Simulation summary

Task: estimate the r²SCAN with HSE06 band edges result for interstitial silver in AlN (aluminium nitride) (dopant-favourable growth limit, μ_Ag − μ_Ag(elemental) = 0 eV) (remark: a lower state may be missing; an unsure finite-size correction; not checked against measurements).
Answer: formation energy with Fermi level at valence band top (charge +2) 4.33 eV

Task: estimate the r²SCAN with HSE06 band edges result for interstitial argon in monoclinic zirconium(IV) oxide (dopant-favourable growth limit, μ_Ar − μ_Ar(elemental) = 0 eV) (remark: a lower state may be missing; the defect may not keep this charge in a larger cell; not checked against measurements).
Answer: formation energy with Fermi level at valence band top (charge -2) 17.06 eV